At the vdW-DF-C09 level, the (100) facet of Ni2MnGa (I4/mmm) (3.7 Å slab) (remark: doubtful: it includes the strain energy of another functional's geometry) shows a surface formation energy of 2.51 J/m².
According to SevenNet-0 (machine-learned potential), the (101) facet of BaCu2As2 (I4/mmm) (7.9 Å slab) has a surface formation energy of 0.38 J/m².
At the rigid-ion Morse (force field) level, the (010) facet of MgZn2O3 (Imm2) (9.7 Å slab) shows a surface formation energy of 1.28 J/m².
At the MACE-MPA-0 (machine-learned potential) level, the (10-10) facet of AuCu3Sn4 (P-3m1) (11.0 Å slab) shows a surface formation energy of 0.58 J/m².
According to GGA-PBEsol, the (010) facet of CaPtGa (Pnma) (6.6 Å slab) has a surface formation energy of 1.11 J/m².
Experimentally, Ag (Fm-3m) has a mean surface energy of 1.14 J/m² (crystal-vapour). According to GGA-PBE, the (0001) facet of 4H-silver (16.9 Å slab) has a surface formation energy of 0.71 J/m².
At the GGA-PBEsol level, the (101) facet of TiNiSi4 (P4/mmm) (12.6 Å slab) shows a surface formation energy of 1.60 J/m².
At the PET-OMat-S (machine-learned potential) level, the (11-20) facet of Li4SSe (R-3m) (6.2 Å slab) shows a surface formation energy of 0.46 J/m².